Calculations on a (010)-oriented Ag2Te2Se surface (C2/m) (8.2 Å thick layer) with DFT-PBEsol yield a surface formation energy of 0.4 J/m². Calculations on a neutral iron vacancy (V_Fe) in cubic FeZrF6 (32-atom supercell) with DFT-r2SCAN yield an electron spin polarization in an energy window around EF of -100 %, a cell spin magnetic moment of 14 Bohr magnetons and a highest spin moment of any atom of 4.036 Bohr magnetons. With TM, we obtain for sulfur substituting for bromine (S_Br) in Ba2CN2Br2 (C2/m) (1 of 8 replaced) a cell spin magnetic moment of 1 Bohr magnetons and a highest spin moment of any atom of 0.430 Bohr magnetons. With DFT-r2SCAN, we obtain for B6C (R-3m) a cell length a of 5.541 Å and a lattice parameter c of 12.22 Å. With DFT-HSE06, we obtain for a film, in (100) orientation, of Lu2Ni2In (ca. 7 Å thick, outermost lutetium exchanged for lanthanum) a work function Φ of 2.3 eV. With DFT-r2SCAN, we obtain for a film, in (11-20) orientation, of NiCuAl3 (ca. 8 Å thick, outermost aluminum exchanged for indium) a work function Φ of 4.3 eV. Calculations on a (10-10)-oriented Pd6SnTe2 surface (P-62m) (12.9 Å thick layer) with SevenNet-l3i5 (machine-learned potential) yield a surface formation energy of 0.6 J/m². Calculations on a (101)-oriented Ru2PtGa3 surface (P4/mmm) (8.6 Å thick layer) with DFT-HSE06 yield a computed energy gap of 0.0 eV. Calculations on the (001) surface of CaZnP (C2/m) (18.8 Å film) with DFT-PBEsol yield a surface formation energy of 0.5 J/m². Calculations on La substituting for Sr in Sr2PdIn2Sn4 (I4/mmm) (1 in 8) with r2SCAN+SOC yield a substitutional energy of -0.5 eV. Calculations on a (100)-oriented InAl2P2As surface (I-4m2) (8.0 Å thick layer) with DFT-HSE06 yield an E_vac − E_VBM of 5.9 eV. Calculations on Mo3N2 (C2/c) with DFT-r2SCAN yield a cell length a of 8.669 Å, a cell length b of 5.005 Å and a lattice parameter c of 5.969 Å. Calculations on La4Pt3Ni (Pmm2) with DFT-HSE06 yield an average DOS within approximately ±0.4 eV of the Fermi level of 0.634 states/eV per atom. With DFT (LDA), we obtain for manganese disilicide (I4/mmm) an average DOS within approximately ±0.4 eV of the Fermi level of 0.420 states/eV per atom, an electron spin polarization in an energy window around EF of 42.48 %, a highest spin moment of any atom of 0.900 Bohr magnetons, a magnetocrystalline anisotropy energy E_MCA (positive favors an easy axis) of 0.008 meV atom⁻¹, a magnetocrystalline anisotropy energy density (positive for an easy axis) of 0.120 MJ/m³ and an orbital moment of the most magnetic element of -0.005 Bohr magnetons. With DFT-HSE06, we obtain for a neutral niobium self-interstitial (Nb_i) in NaLiNb2Se4 (P-3m1) (32-atom supercell) a computed ε(lowest unoccupied) − ε(highest occupied) of 0.000 eV. With DFT-r2SCAN, we obtain for N substituting for O in Ag5Pb2O6 (P-31m) (1 in 12) a substitutional energy of 3.1 eV. With r2SCAN+SOC, we obtain for Ti15Te10Br2 (Cm) (small pair separation) (remark: doubtful: it includes the strain energy of another functional's geometry) a pair interaction energy (negative = attractive) of 0.012 eV. With r2SCAN+D3(BJ), we obtain for a neutral Ge vacancy (8-fold site) in CaZn4Ge3 (P4/mmm) (32-atom cell, from the pure elements) (remark: doubtful) a formation energy E_f of 0.4 eV. With PET-OMAD-S (machine-learned potential), we obtain for HfZrPd2Ge2 (Cm) a mixing enthalpy with respect to P63mc ZrPdGe and P63mc HfPdGe of -1.997 meV atom⁻¹. Calculations on a neutral yttrium vacancy (V_Y) in a sheet of YFBr2 (36-atom supercell) with r2SCAN+rVV10 yield a CBM depth below vacuum of 6.8 eV. With DFT-r2SCAN, we obtain for a neutral In vacancy (next to 3 P and 1 Sb) in In4P2AsSb (P3m1) (32-atom cell) an average outward movement of the atoms coordinating the defect site of -0.152 Å and a maximum host-atom displacement Δr_max of 0.444 Å. Calculations on a (110)-oriented tetragonal silver indium selenide surface (10.7 Å thick layer) with DFT-r2SCAN yield a CBM depth below vacuum of 4.6 eV. Calculations on scandium substituting for copper (Sc_Cu) in infinite-layer CaCuO2 (1 of 8 replaced) with r2SCAN+D3(BJ) yield a substitutional energy of -5.2 eV. With DFT-PBEsol, we obtain for Rh2AgAu3Zn6 (I4mm) a bulk modulus B of 149 GPa. With DFT (LDA), we obtain for K3InBr4 (I4/mmm) (remark: doubtful: it includes the strain energy of another functional's geometry) an E_f of -1.7 eV atom⁻¹. With DFT-PBEsol, we obtain for Cu2MnSiS4 (I-42m) a volume per atom of 18 Å^3/atom. Calculations on SnGe4SSe4 (Cm) with SOGGA yield a computed ε(lowest unoccupied) − ε(highest occupied) of 0.177 eV. Calculations on Ga5Ge (Cmmm) with SevenNet-0 (machine-learned potential) yield a volume per atom of 19 Å^3/atom. Calculations on the (11-20) surface of Zr2InN (R-3m) (9.8 Å film) with DFT-r2SCAN yield a surface formation energy of 1.6 J/m². Calculations on silver substituting for magnesium (Ag_Mg) (site 2 of 6) in Mg3ZnO4 (R3m) (16.7% Ag-doped) with DFT-r2SCAN yield a cell length a of 3.010 Å, a lattice parameter c of 60.69 Å and an atomic volume change ΔΩ/Ω0 of 4.278 %. Calculations on In substituting for Cu in CuBC4N4 (P-43m) (1 in 4) with DFT-PBEsol yield a computed max. energy gap near EF of 2.438 eV and a computed ε(lowest unoccupied) − ε(highest occupied) of 0.000 eV. Calculations on A15 Mo3Ir with optPBE-vdW yield an average DOS within approximately ±0.4 eV of the Fermi level of 1.146 states/eV per atom.